First-principles data

formula  symmetry  system  theory  remark  isotropic hyperfine coupling constant of ¹⁷⁷Hf [MHz]  axial hyperfine constant b of hafnium-177 with A∥ = a + 2b [MHz]
monoclinic HfO2  P21/c  molybdenum interstitial, charge +2, spin 1, about Ci symmetry, nucleus: Hf with 7 O at 2.03 to 2.23 Å, 3.83 Å from the atom with the most spin, mean of 2 alike  DD-PBE0 on HSE06 geometries  hardly checked against measurements for such a metal; the ground state is unsure; the isotropic part lacks core polarization  6.17  0.39